{"compound": "orthorhombic Y₆Ni₆AlGa₂", "space_group": "Immm", "method": "DFT (r2SCAN)", "mean density of states in a window of roughly ±0.4 eV centred on E_F [states/eV per atom]": 0.707, "ΔH_mix relative to Y₂Ni₂Ga (Immm) and Y₂Ni₂Al (Immm) [meV atom⁻¹]": -0.343}
{"compound": "hexagonal ZrRu₆P₄", "space_group": "P6̄m2", "method": "N12", "mean density of states in a window of roughly ±0.4 eV centred on E_F [states/eV per atom]": 0.407}
{"compound": "D022 NbAl₃", "system": "antimony at the aluminum position (site 1 of 2), substitution level 1/27", "method": "r2SCAN+SOC", "mean density of states in a window of roughly ±0.4 eV centred on E_F [states/eV per atom]": 0.226}
{"compound": "Sc3PtNi2", "space_group": "P4/mmm", "method": "DFT (PBEsol)", "mean density of states in a window of roughly ±0.4 eV centred on E_F [states/eV per atom]": 0.658}
{"compound": "rhombohedral Ca₅Y₃S₈", "space_group": "R3̄m", "system": "neutral interstitial nitrogen, 32-atom supercell", "method": "hybrid DFT (HSE06)", "mean density of states in a window of roughly ±0.4 eV centred on E_F [states/eV per atom]": 0.164}
{"compound": "orthorhombic Sc₃CAs", "space_group": "Cmcm", "system": "neutral carbon vacancy, 30-atom supercell", "method": "DFT (r2SCAN)", "mean density of states in a window of roughly ±0.4 eV centred on E_F [states/eV per atom]": 0.704}
{"compound": "orthorhombic Ru₂Co₃NiAl₆", "space_group": "Pmmm", "method": "MS-PBEl", "mean density of states in a window of roughly ±0.4 eV centred on E_F [states/eV per atom]": 0.362}
{"compound": "W4Ge3Si5", "space_group": "Amm2", "system": "Al substituting for Si (next to 3 Ge, 2 Si and 5 W), 20% Al", "method": "optB88-vdW", "mean density of states in a window of roughly ±0.4 eV centred on E_F [states/eV per atom]": 0.255}
{"compound": "SrHg2InBi", "space_group": "C2/m", "method": "r2SCAN+rVV10", "mean density of states in a window of roughly ±0.4 eV centred on E_F [states/eV per atom]": 0.265}
{"compound": "Zr2Co12P7", "space_group": "P-6", "method": "DFT (r2SCAN)", "mean density of states in a window of roughly ±0.4 eV centred on E_F [states/eV per atom]": 0.420, "maximum spin magnetic moment on a single atom [μ_B]": 1.271}
{"compound": "orthorhombic Fe₂CoNi₅", "space_group": "Pbam", "method": "SOGGA", "mean density of states in a window of roughly ±0.4 eV centred on E_F [states/eV per atom]": 0.827, "DOS spin polarization near E_F [%]": -54.78, "maximum spin magnetic moment on a single atom [μ_B]": 2.805}
{"compound": "monoclinic Zr₂Mo₃Si₄", "space_group": "P2₁/c", "system": "neutral molybdenum vacancy (14-fold site), 36-atom supercell", "method": "DFT (PBEsol)", "mean density of states in a window of roughly ±0.4 eV centred on E_F [states/eV per atom]": 0.530}
{"compound": "AuAg2Sn", "space_group": "P4/mmm", "system": "neutral Ag-on-Au antisite, 32-atom cell", "method": "DFT (PBEsol)", "mean density of states in a window of roughly ±0.4 eV centred on E_F [states/eV per atom]": 0.305}
{"compound": "rhombohedral Sn₄P₇N", "space_group": "R3", "method": "WC", "mean density of states in a window of roughly ±0.4 eV centred on E_F [states/eV per atom]": 0.260}
{"compound": "Sn5Se6", "space_group": "C2/m", "system": "In substituting for Sn (site 3 of 3), 5% In", "method": "mBEEF", "mean density of states in a window of roughly ±0.4 eV centred on E_F [states/eV per atom]": 0.372}
{"compound": "tetragonal Ag₄Al₃", "space_group": "I4mm", "system": "tin at the aluminum position (site 3 of 3), substitution level 1/15", "method": "DFT (r2SCAN)", "mean density of states in a window of roughly ±0.4 eV centred on E_F [states/eV per atom]": 0.324}